When SrLaCo2N2 (P-4m2) is calculated with GGA-PBEsol, the incompressibility is 127 GPa.
We ran DFT-LDA on ordered Ga0.8Al0.2Sb (#82) and found that its incompressibility is 56 GPa.
When Ga7P2As3Sb2 (#160) is calculated with GGA-PBEsol, the incompressibility is 65 GPa.
When Co2FePb (#225) is calculated with HSE, the incompressibility is 93 GPa.